## the aqueous cleavage of the Si-O bond of Si(OH)2F-OSiH3 (a cluster model of SiO2) by water (helped by ethylenediamine), 3 further explicit waters, etchant at 1 mol/L, associative path
r²SCAN-D4/SMD//B3LYP-D4 results
remark: this method missed its lab check; the change with temperature is unreliable
common logarithm of the transition-state theory (TST) rate per bond per second in 1 molar etchant at 80 °C: 6.6

## low-density a-InGaZnO4 model with ρ = 5.24 g·cm⁻³, In atom (bonded to 6 O at 2.06 to 2.49 Å), defect-free, quenched sample 4
HSE06 on r²SCAN geometries results
remark: such values missed their lab check, which had only other elements; a learned potential made the glass
¹¹⁵In C_Q: 232 MHz

## (101) surface of α-cristobalite SiO2 with Si-CH3 groups at a coverage of 4.9 nm⁻², surface C atom (bonded to 3 H, and to O of the adsorbate; 0.3 Å above the adsorbate-free surface's top heavy atom) beside reacted atomic O (turned into CH3O (with CH3 from the slab, on Si)), coverage 0.61 per nm²
PBEsol ΔSCF on r²SCAN+rVV10 geometries results
remark: its lab check passed, but had no case like this; other products may be lower
C 1s core-electron binding energy (CEBE) from the adsorbate-free substrate's vacuum level on a scale anchored to one measured line: 291.50 eV

## CH3CH2CHC adsorbate on Pt(111)
RPBE//rev-vdW-DF2 results
remark: the same calculation in rev-vdW-DF2 missed its lab check
formation energy relative to CH4(g) and H2(g): 3.88 eV

## MoOCl → MoO + Cl (gas phase)
B2GP-PLYP-D3(BJ)//ωB97X-D3(BJ) results
remark: not checked against measurements
BDE(0 K): 4.79 eV

## surface reaction MoI2(ads) + H(ads) → MoI(ads) + HI(ads) on Mo(321)
harmonic transition-state theory on rev-vdW-DF2 results
remark: this method missed its lab check on barriers; no saddle, and the path may rise further
common logarithm of the rate constant of the forward reaction in s⁻¹ per site, at 200 °C and unit coverages: -13.4
common logarithm of the rate constant of the forward reaction in s⁻¹ per site, at 300 °C and unit coverages: -8.6
common logarithm of the rate constant of the forward reaction in s⁻¹ per site, at 400 °C and unit coverages: -5.3

## TaF3 adsorbed on N-terminated ε-TaN(10-11)
rev-vdW-DF2 results
remark: this method missed its lab check on binding energies
harmonic Gibbs free energy of adsorption at 10 Pa and 200 °C: -3.48 eV
harmonic Gibbs free energy of adsorption at 10 Pa and 300 °C: -3.20 eV
harmonic Gibbs free energy of adsorption at 10 Pa and 400 °C: -2.93 eV

## the gas-phase reaction TaI5 + H2O → TaI4(OH) + HI
PBE0-D3(BJ) results
remark: not checked against measurements; the barrier from the reactants' complex may be much higher
enthalpy of activation at 298 K (one step, relative to separated reactants): 14.1 kJ mol⁻¹
single-step activation entropy from isolated reactants at T = 298 K, p = 1 bar: -144 J/(mol K)